TaRuCu4 (F-43m) / DFT-LDA / DOS within ~0.2 eV of E_F: 0.636 states/eV per atom
Ti-Cu-Zn compound TiCu3Zn4 (P4/mmm, #123) / MS-PBEl / DOS within ~0.2 eV of E_F: 0.496 states/eV per atom
Mg-Rh-In compound Mg2Rh3In (Cmmm, #65), under uniaxial strain of -2.25% in the [100] direction, other dimensions fixed / HSE / DOS within ~0.2 eV of E_F: 0.309 states/eV per atom / strain energy: 6.240 meV/atom / σ_uniaxial (tensile > 0): -6.082 GPa
famatinite (Cu3SbS4), +2% [100] uniaxial strain / GGA-PBEsol / DOS within ~0.2 eV of E_F: 0.274 states/eV per atom / strain energy: 1.196 meV/atom / σ_uniaxial (tensile > 0): 1.006 GPa
YRh2B2 (Fddd) / r²SCAN / DOS within ~0.2 eV of E_F: 0.395 states/eV per atom
Ti-Ta-Sn compound Ti2TaSn (Ama2, #40) / GGA-PBEsol / DOS within ~0.2 eV of E_F: 1.486 states/eV per atom / G_Hill: 37.19 GPa / Young's modulus (Voigt–Reuss–Hill average): 102.6 GPa / VRH Poisson's ratio: 0.380 / polycrystalline longitudinal elastic wave velocity v_l: 4.538 km/s / aggregate shear-wave velocity V_S: 1.999 km/s
Au-Zr-Al compound Au2ZrAl (P4/mmm, #123) / GGA-PBEsol (remark: doubtful) / DOS within ~0.2 eV of E_F: 0.629 states/eV per atom / average Fermi velocity: 5.693 10⁵ m/s
Nb4N5 (niobium nitride) (I4/m, #87), -0.8% biaxial strain parallel to (001) / r²SCAN / DOS within ~0.2 eV of E_F: 0.191 states/eV per atom / strain energy: 2.763 meV/atom / mean in-plane stress σ_∥ (positive = tensile): -5.092 GPa
HfZr2NbN4 (hafnium zirconium niobium nitride) (Pmm2, #25) / OFR2 / DOS within ~0.2 eV of E_F: 0.371 states/eV per atom
Ge1 Si1 Zr4 (I422, #97) / AM05 / DOS within ~0.2 eV of E_F: 0.509 states/eV per atom
Ni6In2N (nickel indium nitride) (Fm-3m, #225) / DFT-LDA (remark: doubtful: the average over energy may be far from the value at the Fermi level itself, and can even change the other way) / DOS within ~0.2 eV of E_F: 0.670 states/eV per atom
Zr2Tl (I4/mmm) / GGA-PBEsol / DOS within ~0.2 eV of E_F: 1.003 states/eV per atom / average Fermi velocity: 3.317 10⁵ m/s / second-order elastic constant C11: 115.8 GPa / second-order elastic constant C12: 128.1 GPa / second-order elastic constant C13: 89.14 GPa / second-order elastic constant C33: 102.8 GPa
Pt2 S2 Se4 Ti1 (P3m1, #156), under an applied pressure of 2 GPa / GFN1-xTB (tight binding) (remark: doubtful: it relaxed to a cell whose proportions differ from the given one's by over 8%) / DOS within ~0.2 eV of E_F: 1.104 states/eV per atom
Ta-W-Mo compound Ta2WMo (Fm-3m, #225) / r²SCAN / DOS within ~0.2 eV of E_F: 0.714 states/eV per atom / average Fermi velocity: 6.775 10⁵ m/s
NbSnS2Se2 (P-6m2), at 2 GPa / TASK / DOS within ~0.2 eV of E_F: 0.586 states/eV per atom
RaAu2Br6 (Immm), on the lattice of RaAu2Cl6 / HSE / DOS within ~0.2 eV of E_F: 0.092 states/eV per atom